DFT results

L12 Fe₃Ni in Pm3̄m by DFT-r2SCAN → logarithmic derivative of the magnetic moment with respect to volume 0.52, bulk modulus (K) 176 GPa
orthorhombic La₂CoNiGe₄ in Amm2 by DFT-r2SCAN → logarithmic derivative of the magnetic moment with respect to volume 2.80, bulk modulus (K) 96.1 GPa
tetragonal Co₈Pd in I4/mmm by DFT-r2SCAN → logarithmic derivative of the magnetic moment with respect to volume 0.53, bulk modulus (K) 191 GPa
cubic Ni₃VS₄ in P4̄3m by DFT-r2SCAN → logarithmic derivative of the magnetic moment with respect to volume 0.95, bulk modulus (K) 52.3 GPa